silver gold sulfide (AgAuS) [C2/c, #15] was studied in optB88-vdW (remark: doubtful: it includes the strain energy of another functional's geometry), where its energy relative to the P21/m order equals 4.795 meV/atom.

AgNCO [Cm, #8] was studied in r2SCAN+D3(BJ), where its energy relative to the P21/m order equals 34.05 meV/atom.

Within DFT-PBEsol, scandium aluminum nitride (Sc3AlN4) [C2/m, #12] is found to have an energy relative to the P21/m order of 13.27 meV/atom.

scandium bismuth sulfide (ScBiS3) [P-1, #2] (P-1 chemical order, 58% hetero-pairs) was studied in DFT-PBEsol, where its energy relative to the P21/m order equals 16.48 meV/atom.

Within HSE06+D3, TeAsI [Cm, #8] (Pm chemical order, 50% hetero-pairs) is found to have an energy relative to the P21/m order of 7.458 meV/atom.

SbSeCl [Pm] was studied in RPA@r2SCAN (remark: doubtful: it includes the strain energy of another functional's geometry), where its energy relative to the P21/m order equals 136.6 meV/atom.

ZrSeTe [Cm, #8] was studied in TM (remark: doubtful: it includes the strain energy of another functional's geometry), where its energy relative to the P21/m order equals -4.721 meV/atom.